r²SCAN run on SrP3 in C2/m finished: vib. free energy (50 K) = 43 meV per atom, vib. free energy (100 K) = 40 meV per atom, vib. free energy (200 K) = 25 meV per atom, vib. free energy (298 K) = 1 meV per atom, vib. free energy (600 K) = -115 meV per atom, vib. free energy (1000 K) = -327 meV per atom
r²SCAN run on Ti2CN in R-3m finished: vib. free energy (50 K) = 79 meV per atom, vib. free energy (100 K) = 78 meV per atom, vib. free energy (200 K) = 73 meV per atom, vib. free energy (298 K) = 63 meV per atom, vib. free energy (600 K) = -4 meV per atom, vib. free energy (1000 K) = -147 meV per atom
r2SCAN+rVV10 run on zirconium trisulfide in P2_1/m, monoclinic finished: vib. free energy (50 K) = 44 meV per atom, vib. free energy (100 K) = 42 meV per atom, vib. free energy (200 K) = 29 meV per atom, vib. free energy (298 K) = 6 meV per atom, vib. free energy (600 K) = -103 meV per atom, vib. free energy (1000 K) = -307 meV per atom
r²SCAN run on Cd2V2O7 in C2/m finished: vib. free energy (50 K) = 67 meV per atom, vib. free energy (100 K) = 64 meV per atom, vib. free energy (200 K) = 52 meV per atom, vib. free energy (298 K) = 32 meV per atom, vib. free energy (600 K) = -64 meV per atom, vib. free energy (1000 K) = -247 meV per atom
r²SCAN run on Ga2SbP in I-42d, tetragonal finished: vib. free energy (50 K) = 36 meV per atom, vib. free energy (100 K) = 32 meV per atom, vib. free energy (200 K) = 14 meV per atom, vib. free energy (298 K) = -14 meV per atom, vib. free energy (600 K) = -142 meV per atom, vib. free energy (1000 K) = -370 meV per atom
r2SCAN+U run on calcium yttrium titanium oxide (Ca3YTi4O12) in Pm, monoclinic finished: vib. free energy (50 K) = 62 meV per atom, vib. free energy (100 K) = 61 meV per atom, vib. free energy (200 K) = 54 meV per atom, vib. free energy (298 K) = 38 meV per atom, vib. free energy (600 K) = -46 meV per atom, vib. free energy (1000 K) = -213 meV per atom
r²SCAN run on Cs2AsOF5 in I4mm finished: vib. free energy (50 K) = 49 meV per atom, vib. free energy (100 K) = 44 meV per atom, vib. free energy (200 K) = 25 meV per atom, vib. free energy (298 K) = -3 meV per atom, vib. free energy (600 K) = -127 meV per atom, vib. free energy (1000 K) = -349 meV per atom
r2SCAN+U run on BaCo2P2O8 in P2_1/c, monoclinic finished: vib. free energy (50 K) = 81 meV per atom, vib. free energy (100 K) = 79 meV per atom, vib. free energy (200 K) = 68 meV per atom, vib. free energy (298 K) = 50 meV per atom, vib. free energy (600 K) = -38 meV per atom, vib. free energy (1000 K) = -207 meV per atom
r²SCAN run on Rb2Se2O7 in C2/c, monoclinic finished: vib. free energy (50 K) = 62 meV per atom, vib. free energy (100 K) = 58 meV per atom, vib. free energy (200 K) = 41 meV per atom, vib. free energy (298 K) = 15 meV per atom, vib. free energy (600 K) = -100 meV per atom, vib. free energy (1000 K) = -306 meV per atom
r²SCAN run on lanthanum indium sulfide (La3InS6) in P2_12_12, orthorhombic finished: vib. free energy (50 K) = 32 meV per atom, vib. free energy (100 K) = 28 meV per atom, vib. free energy (200 K) = 9 meV per atom, vib. free energy (298 K) = -20 meV per atom, vib. free energy (600 K) = -153 meV per atom, vib. free energy (1000 K) = -388 meV per atom
r2SCAN+U run on iron(II) sulfite in R-3, rhombohedral finished: vib. free energy (50 K) = 76 meV per atom, vib. free energy (100 K) = 75 meV per atom, vib. free energy (200 K) = 65 meV per atom, vib. free energy (298 K) = 49 meV per atom, vib. free energy (600 K) = -35 meV per atom, vib. free energy (1000 K) = -200 meV per atom
r²SCAN run on copper cadmium vanadium oxide (CuCdVO4) in Cmcm, orthorhombic finished: vib. free energy (50 K) = 60 meV per atom, vib. free energy (100 K) = 57 meV per atom, vib. free energy (200 K) = 44 meV per atom, vib. free energy (298 K) = 22 meV per atom, vib. free energy (600 K) = -82 meV per atom, vib. free energy (1000 K) = -275 meV per atom
r2SCAN+rVV10 run on beta-hafnium nitride iodide finished: vib. free energy (50 K) = 48 meV per atom, vib. free energy (100 K) = 45 meV per atom, vib. free energy (200 K) = 28 meV per atom, vib. free energy (298 K) = 3 meV per atom, vib. free energy (600 K) = -115 meV per atom, vib. free energy (1000 K) = -328 meV per atom
r2SCAN+rVV10 run on cesium telluride (Cs2Te5) in Cmcm, orthorhombic finished: vib. free energy (50 K) = 11 meV per atom, vib. free energy (100 K) = 0.0 meV per atom, vib. free energy (200 K) = -37 meV per atom, vib. free energy (298 K) = -87 meV per atom, vib. free energy (600 K) = -285 meV per atom, vib. free energy (1000 K) = -607 meV per atom
r2SCAN+rVV10 run on bismuth indium telluride (Bi3InTe6) in R3m, rhombohedral finished: vib. free energy (50 K) = 14 meV per atom, vib. free energy (100 K) = 4 meV per atom, vib. free energy (200 K) = -30 meV per atom, vib. free energy (298 K) = -76 meV per atom, vib. free energy (600 K) = -263 meV per atom, vib. free energy (1000 K) = -570 meV per atom
r2SCAN+rVV10 run on europium aluminum selenide (EuAl2Se4) in Cccm, orthorhombic finished: vib. free energy (50 K) = 33 meV per atom, vib. free energy (100 K) = 28 meV per atom, vib. free energy (200 K) = 7 meV per atom, vib. free energy (298 K) = -24 meV per atom, vib. free energy (600 K) = -162 meV per atom, vib. free energy (1000 K) = -404 meV per atom